Calculated properties

rVV10 predicts that a S dopant on an As site (SAs) in arsenic tritelluride in P1̄, no. 2 (1/18 substitution) has a substitution energy E_sub of 0.62 eV.

HSE predicts that a B dopant on a Si site (BSi) in Ge₅Si in P2/m, no. 10 (1/8 substitution) has a theoretical largest energy gap near the Fermi level of 0.811 eV and a theoretical electronic gap between occupied and empty levels of 0.000 eV.

r2SCAN+D3(BJ) predicts that a neutral Bi interstitial in Bi2SbSe3 in P-3m1 (36-atom cell) (remark: doubtful: the result may have an error that comes from the set-up or the analysis) has a maximum change in position of a host atom of 2.392 Å.

HISS predicts that the CaSn₂Te₃ (112̄0) surface in P3̄m1, no. 164 (6.7-Å-thick slab) (remark: doubtful: it includes the strain energy of another functional's geometry) has a surface energy of 0.50 J m-2.